First-principles data

| Crystal | Space group | System | Functional | Result |
|---|---|---|---|---|
| monoclinic indium gallium zinc oxide (InGaZnO₄) | #10 | nearest-neighbor N_O–Sn_Ga pair, Ga and Zn ordered in rows, charge +1, spin 1/2, on the O site with 2 Ga and 2 Zn at a mean 2.03 Å, about C1 symmetry | r2SCAN on HSE06 geometries | sum of Ga atomic spin populations -0.01 electrons; sum of In atomic spin populations 0.00 electrons; sum of N atomic spin populations 0.79 electrons; sum of O atomic spin populations 0.19 electrons; sum of Sn atomic spin populations -0.01 electrons; sum of Zn atomic spin populations 0.03 electrons |
| α-gallium mononitride | - | V_N defect, charge 0, spin 1/2, about Cs symmetry | DFT-HSE06 | sum of Ga atomic spin populations 0.65 electrons; sum of N atomic spin populations 0.35 electrons |
| beta-gallia | #12 | N_O defect, charge +2, spin 1/2, on the O site with 3 Ga at a mean 1.91 Å, about C1 symmetry | DD-PBE0 on HSE06 geometries | sum of Ga atomic spin populations 0.01 electrons; sum of N atomic spin populations 0.69 electrons; sum of O atomic spin populations 0.30 electrons |
| diamond cubic elemental silicon | - | nearest-neighbor Ga_Si–Ga_Si pair, charge -1, spin 1/2, about D3d symmetry | PBEsol on HSE06 geometries | sum of Ga atomic spin populations 0.40 electrons; sum of Si atomic spin populations 0.61 electrons |
| 3C-gallium monophosphide | - | nearest-neighbor V_Ga–V_P pair, charge +2, spin 1, about Cs symmetry | DFT-HSE06 | sum of Ga atomic spin populations 0.19 electrons; sum of P atomic spin populations 1.81 electrons |
| β-trisilicon tetranitride | - | Ga_Si defect, charge 0, spin 1/2, about Cs symmetry | r2SCAN on HSE06 geometries | sum of Ga atomic spin populations -0.01 electrons; sum of N atomic spin populations 1.01 electrons; sum of Si atomic spin populations -0.01 electrons |